HSE06 on r2SCAN geometries gives an O atom (neighbours Ga at 1.83 Å (which has 4 O), Ga at 1.88 Å (4 O), Zn at 1.97 Å (4 O); 2.42 Å from the defect) at interstitial H (charge 0; as H on metal; nearest metals Zn at 1.7 Å, Zn at 2.7 Å, Zn at 2.8 Å, Ga at 2.9 Å and Zn at 3.0 Å) in amorphous InGaZnO₄ (remark: a learned potential made the glass; this form is never the stable one in HSE06) an A_iso(¹⁷O) of -67.0 MHz, a smallest-magnitude ¹⁷O A-tensor principal component of -52.0 MHz, a ¹⁷O hyperfine coupling Ayy (intermediate-magnitude principal value) of -53.0 MHz and an oxygen-17 principal hyperfine parameter A of largest magnitude of -96.0 MHz.
HSE06 on r2SCAN geometries gives an O atom (neighbours Zn at 1.93 Å (which has 3 O), Zn at 1.97 Å (4 O), Zn at 1.98 Å (3 O), Zn at 2.07 Å (4 O); 6.03 Å from the defect) at an O vacancy holding one H (charge 0; as H on metal; the missing O was bonded to 1 In, 1 Ga and 2 Zn; nearest metals Zn at 1.9 Å, Ga at 2.0 Å, In at 2.1 Å, Zn at 2.3 Å and Zn at 3.4 Å) in amorphous 1:1:2 indium-gallium-zinc oxide (remark: not checked against measurements; a learned potential made the glass; it may ionize in a larger cell; this form is never the stable one in HSE06) an A_iso(¹⁷O) of -54.3 MHz, a smallest-magnitude ¹⁷O A-tensor principal component of -46.4 MHz, a ¹⁷O hyperfine coupling Ayy (intermediate-magnitude principal value) of -46.7 MHz and an oxygen-17 principal hyperfine parameter A of largest magnitude of -69.8 MHz.
HSE06 on r2SCAN geometries predicts that an O atom (neighbours Zn at 1.94 Å (which has 4 O), Zn at 1.99 Å (4 O), Zn at 2.02 Å (4 O), Zn at 2.06 Å (5 O); 2.35 Å from the defect) at interstitial H (charge 0; as H on metal; nearest metals Zn at 1.7 Å, Zn at 1.8 Å, Zn at 1.9 Å, Zn at 2.8 Å and Zn at 3.5 Å) in amorphous oxide of Ga and Zn in the atomic ratio 1:2 (remark: a learned potential made the glass; the structure isn't a minimum in HSE06; this form is never the stable one in HSE06) has an A_iso(¹⁷O) of -47.3 MHz, a smallest-magnitude ¹⁷O A-tensor principal component of -21.5 MHz, a ¹⁷O hyperfine coupling Ayy (intermediate-magnitude principal value) of -21.9 MHz and an oxygen-17 principal hyperfine parameter A of largest magnitude of -98.6 MHz.
r²SCAN predicts that an O atom (neighbours Zn at 2.10 Å (which has 4 O), In at 2.13 Å (6 O), In at 2.17 Å (4 O), In at 2.18 Å (6 O); 3.39 Å from the defect) at an O vacancy (charge +1; the missing O was bonded to 1 In and 2 Zn; nearest metals Zn at 1.8 Å, In at 1.8 Å, Zn at 1.9 Å, Ga at 3.5 Å and Ga at 3.7 Å) in amorphous 1:2:1 indium-gallium-zinc oxide (remark: not checked against measurements; a learned potential made the glass; this form is never the stable one in HSE06) has an A_iso(¹⁷O) of -66.1 MHz, a smallest-magnitude ¹⁷O A-tensor principal component of -55.4 MHz, a ¹⁷O hyperfine coupling Ayy (intermediate-magnitude principal value) of -55.6 MHz and an oxygen-17 principal hyperfine parameter A of largest magnitude of -87.3 MHz.
r²SCAN gives an O atom (neighbours Ga at 1.92 Å (which has 4 O), Ga at 1.95 Å (4 O), Zn at 2.03 Å (4 O), Zn at 2.10 Å (4 O); 3.13 Å from the defect) at an O vacancy (charge +1; the missing O was bonded to 2 Ga and 1 Zn; nearest metals Ga at 1.8 Å, Zn at 2.0 Å, Ga at 2.7 Å, Ga at 3.5 Å and Ga at 3.6 Å) in amorphous oxide of Ga and Zn in the atomic ratio 1:1 (remark: not checked against measurements; a learned potential made the glass; this form is never the stable one in HSE06) an A_iso(¹⁷O) of -28.4 MHz, a smallest-magnitude ¹⁷O A-tensor principal component of -18.9 MHz, a ¹⁷O hyperfine coupling Ayy (intermediate-magnitude principal value) of -19.1 MHz and an oxygen-17 principal hyperfine parameter A of largest magnitude of -47.3 MHz.
r²SCAN gives an O atom (neighbours Zn at 2.07 Å (which has 4 O), In at 2.10 Å (5 O), Zn at 2.11 Å (5 O), In at 2.12 Å (4 O); 2.76 Å from the defect) at an O vacancy (charge +1; the missing O was bonded to 3 In and 1 Zn; nearest metals In at 2.3 Å, Zn at 2.5 Å, In at 2.5 Å, In at 2.6 Å and In at 3.0 Å) in amorphous 1:3:6 indium-gallium-zinc oxide (remark: not checked against measurements; a learned potential made the glass; it may ionize in a larger cell; this form is never the stable one in HSE06) an A_iso(¹⁷O) of -78.0 MHz, a smallest-magnitude ¹⁷O A-tensor principal component of -66.0 MHz, a ¹⁷O hyperfine coupling Ayy (intermediate-magnitude principal value) of -67.0 MHz and an oxygen-17 principal hyperfine parameter A of largest magnitude of -102 MHz.
HSE06 on r2SCAN geometries gives an O atom (neighbours Ga at 1.85 Å (which has 4 O), Ga at 1.87 Å (3 O), In at 2.14 Å (6 O); 2.6 Å from the defect) at an O vacancy (charge +1; the missing O was bonded to 3 Ga; nearest metals Ga at 1.5 Å, Ga at 2.4 Å, Ga at 2.7 Å, Ga at 2.8 Å and Ga at 3.1 Å) in amorphous oxide of In and Ga in the atomic ratio 1:5 (remark: not checked against measurements; a learned potential made the glass; it may ionize in a larger cell; this form is never the stable one in HSE06) an A_iso(¹⁷O) of -130 MHz, a smallest-magnitude ¹⁷O A-tensor principal component of -119 MHz, a ¹⁷O hyperfine coupling Ayy (intermediate-magnitude principal value) of -120 MHz and an oxygen-17 principal hyperfine parameter A of largest magnitude of -149 MHz.
r²SCAN predicts that an O atom (neighbours Zn at 2.02 Å (which has 4 O), In at 2.08 Å (4 O), In at 2.11 Å (4 O), In at 2.25 Å (6 O); 2.39 Å from the defect) at an O vacancy (charge +1; the missing O was bonded to 3 In and 1 Zn; nearest metals In at 1.4 Å, In at 2.5 Å, In at 2.6 Å, Zn at 2.6 Å and Zn at 3.6 Å) in amorphous 2:1:1 indium-gallium-zinc oxide (remark: not checked against measurements; a learned potential made the glass; it may ionize in a larger cell; this form is never the stable one in HSE06) has an A_iso(¹⁷O) of -93.0 MHz, a smallest-magnitude ¹⁷O A-tensor principal component of -84.0 MHz, a ¹⁷O hyperfine coupling Ayy (intermediate-magnitude principal value) of -84.0 MHz and an oxygen-17 principal hyperfine parameter A of largest magnitude of -112 MHz.
HSE06 on r2SCAN geometries predicts that an O atom (neighbours Ga at 1.87 Å (which has 3 O), Ga at 1.87 Å (4 O), Ga at 1.93 Å (4 O); 3.18 Å from the defect) at an O vacancy (charge +1; the missing O was bonded to 2 Ga and 1 Zn; nearest metals Zn at 1.9 Å, Ga at 1.9 Å, Ga at 2.5 Å, Ga at 3.1 Å and Ga at 3.2 Å) in amorphous oxide of Ga and Zn in the atomic ratio 2:1 (remark: not checked against measurements; a learned potential made the glass; this form is never the stable one in HSE06) has an A_iso(¹⁷O) of -70.4 MHz, a smallest-magnitude ¹⁷O A-tensor principal component of -60.1 MHz, a ¹⁷O hyperfine coupling Ayy (intermediate-magnitude principal value) of -61.0 MHz and an oxygen-17 principal hyperfine parameter A of largest magnitude of -90.1 MHz.